formula & case & method & remark & infrared intensity per cell for polarization perpendicular to the surface [km/mol] \\
\hline
α-cristobalite SiO2(101) with 4.9 single silanols per nm² & band of the Si-O stretch of OH bonded to Si (mixed with the motion of the slab's own bonds; the higher in wavenumber of 2 such; one mode per cell) at the reacting site after the step O-Ru(C5H5)* + H2O → O-Ru(OH)* + CpH (earlier: RuCp2 binds at O-H and loses Cp as CpH), 1.6 nm² cell & rev-vdW-DF2 & not checked against measurements; the product may have lower forms & 69 \\